thortveitite-type Mn₂As₂O₇ / r2SCAN meta-GGA (remark: not the ground state) / net spin moment 0.91 μB/atom
(110)-oriented Fe3 Mn1 Pd1 Pt1 surface (Pmm2, orthorhombic), 4.3 Å thick film / r2SCAN meta-GGA / surface energy 1.77 J/m2
MgY2Ag (P4/mmm), (110) surface, 7.8 Å film / r2SCAN+SOC / DOS within ~0.2 eV of E_F 1.179 states/eV per atom
Pd7Cu4Ga (P-3m1) / rev-vdW-DF2 / DOS within ~0.4 eV of E_F 0.629 states/eV per atom
(112̄0)-oriented Mg1 Se3 Te1 Zn3 surface (R3m, rhombohedral), 10.3 Å thick film / HISS+SOC / theoretical minimum direct band gap 2.811 eV
Ca3 Ge1 N1 (Pm3̄m, cubic), neutral N vacancy, supercell size: 35 atoms, reference: pure elements / DFT (PBEsol) / energy of formation 1.27 eV
(110)-oriented Al2 Bi1 Sb1 surface (I4̄2d, tetragonal), 13.3 Å thick film / r2SCAN meta-GGA / EA 3.96 eV
hexagonal ZnTiO₃ / HSE06 hybrid DFT / average volume per atom 10.3 Å^3/atom
La8Sn5P (I-4), Sb substituting for Sn (site 1 of 2), 1 in 10 / r2SCAN+SOC / DOS within ~0.4 eV of E_F 0.697 states/eV per atom
Au2 Ti5 V1 (P4̄m2, tetragonal) / r2SCAN meta-GGA / DOS within ~0.4 eV of E_F 0.894 states/eV per atom
Cs3 Gd4 Rb1 Se8 (R3̄m, rhombohedral) / DFT (PBEsol) / directional harmonic mean hole mass ⟨1/m_h*⟩⁻¹ 0.388 mₑ / VRH shear modulus G 21.87 GPa / E_Hill 54.89 GPa / single-crystal elastic constant C11 66.95 GPa / single-crystal elastic constant C12 18.96 GPa / single-crystal elastic constant C13 23.31 GPa
NaMgCuF6 (P312), (11-20) surface, 7.7 Å film / r2SCAN+rVV10 (remark: doubtful: the run may have ended in a false, metastable or unconverged electronic or spin state) / surface energy 0.95 J/m2
(0001)-oriented Fe3 Mn1 surface (P6₃/mmc, hexagonal), 9.7 Å thick film / HSE06 hybrid DFT (remark: doubtful: it includes the strain energy of another functional's geometry) / surface energy 1.90 J/m2
Ge1 Nb3 Si2 Ti3 (P6̄2m, hexagonal) / r2SCAN+D3(BJ) / DOS within ~0.2 eV of E_F 0.745 states/eV per atom
In2GaAs2Sb (P-3m1), (10-10) surface, 3.4 Å film / v2-sregTM / DOS within ~0.2 eV of E_F 0.615 states/eV per atom
NiPt7Cu (Imm2) / EAM (force field) / VRH shear modulus G 72.38 GPa / E_Hill 199.2 GPa / maximum phonon frequency at Γ (simulation cell) 197.6 cm⁻¹ / energy relative to the composition-weighted average of Ni₈Cu and Pt₈Cu in their I4/mmm forms -63.38 meV/atom / polycrystalline Poisson's ratio ν (Hill average) 0.376 / isotropic aggregate V_P 4.312 km/s
C4 Cu4 N4 S3 Se1 (R3m, rhombohedral) / DFT (PBEsol) / ΔH_f 0.20 eV/atom
Ge1 Ir1 P1 (Pmn2₁, orthorhombic), neutral Ge-on-P antisite defect, 24-atom supercell / HSE06 hybrid DFT / theoretical HOMO-LUMO energy gap ΔE_HL 0.000 eV
As2 Mg1 Sn2, film with its surfaces parallel to the (112̄0) planes, slab thickness of about 8 Å, indexed in the ordered cell, Sn atoms nearest the surface replaced with Pb / HSE06 hybrid DFT / theoretical minimum direct band gap 0.388 eV
(100)-oriented In1 P1 S2 Se2 surface (C2, monoclinic), 8.8 Å thick film / HSE12s / EA 4.11 eV
Al3 Sc12 Zr1 (P4/mmm, tetragonal), neutral Sc vacancy (site 3 of 5), 32-atom supercell / r2SCAN meta-GGA / DOS within ~0.4 eV of E_F 1.256 states/eV per atom
(101̄1)-oriented Br3 In1 Sn1 surface (R3̄, rhombohedral), 12.8 Å thick film / DFT (PBEsol) / surface energy 0.13 J/m2
(110)-oriented Au1 In3 Ti4 surface (P4/mmm, tetragonal), 8.3 Å thick film / r2SCAN meta-GGA / DOS within ~0.2 eV of E_F 1.220 states/eV per atom
S2 Se1 Te1 Zn4 (P3m1, trigonal), neutral Zn-on-Te antisite defect (site 1 of 2), supercell size: 48 atoms, reference: pure elements / DFT (PBEsol) / energy of formation 2.64 eV
Al4 Ni1 Pt4 Ru3 (Cm, monoclinic), Au substitutional on Pt (next to 3 Al and 5 Ru), substitution level 1/12 / r2SCAN+SOC / DOS within ~0.4 eV of E_F 0.675 states/eV per atom
Cu1 Mg3 Pt2 Y3 (P31m, trigonal) / rMS-RPBEl / DOS within ~0.4 eV of E_F 0.717 states/eV per atom
In1 Sb1 Se4 (P2/m, monoclinic) / SCAN+rVV10 / DOS within ~0.4 eV of E_F 0.442 states/eV per atom
YNiO3 (Pnma), Cr substituting for Y, 1 in 8 / r2SCAN+rVV10 (remark: doubtful: the cells may differ in a second way, such as a distortion that only some of them made, so their differences needn't come from the stated change) / DOS within ~0.4 eV of E_F 0.132 states/eV per atom / spin polarization near the Fermi level 97.86 %
VSe2, neutral Se vacancy in a sheet, 36-atom cell, V-rich / PET-OMat-S (machine-learned potential) / energy of formation 0.66 eV
Hf3 Ni1 Sb2 Zr3 (P31m, trigonal), neutral H at an interstitial site, 27-atom supercell / SOGGA / DOS within ~0.4 eV of E_F 0.681 states/eV per atom
Ge2 Hf1 O8 Si1 (Pm, monoclinic), Sb substitutional on Si, substitution level 1/4 / DFT (PBEsol) / ΔE_sub 4.64 eV
As2 K2 Si1 (Ibam, orthorhombic) / DD-RSH-CAM / theoretical energy band gap 1.96 eV